First-principles data

According to HSE06-D3(BJ)//r2SCAN+rVV10, the etch step (*O)3Si(OH) + HF(g) + NH3(g) → (*O)2SiF(OH) + *OH + NH3(g) (HF breaking the Si-O back bond, with NH3 as the proton's relay) on amorphous SiO2 with 2.1 OSiMe3 and 2.1 OH per nm² (at the Si that starts bonded to O at 1.60, O at 1.61, O at 1.62 and O at 1.65 Å, whose 1.61 Å bond breaks, 1.45 nm² cell) (remark: one patch of a glass that a learned potential made; one site of one small amorphous model) has a calculated electronic gap of the starting thin slab model, counting surface states of 6.50 eV, an E_HOMO (slab, before reaction, vs. vacuum) of -7.68 eV, an E_LUMO (slab, before reaction, vs. vacuum) of -1.18 eV, a calculated thin-slab E_gap incl. surface states after reaction and desorption of any volatile product of 6.53 eV, an E_HOMO of the reacted slab (E_vac = 0, any gas product removed) of -7.60 eV and a bottom of the slab's unoccupied states relative to vacuum at the end of the step, with any evolved gas removed of -1.07 eV.